Calculated properties

Compound, Symmetry, Case, Method, Reflectance at 450 nm [%], Plasmonic quality −ε1/ε2 at 450 nm, Lightness L*, Redness a*, Yellowness b*, Chroma C*
NbFeB3, Cmcm, "wavelength: 450, thickness: 10", PBEsol, 53, 0.00, 80, 1, 3, 4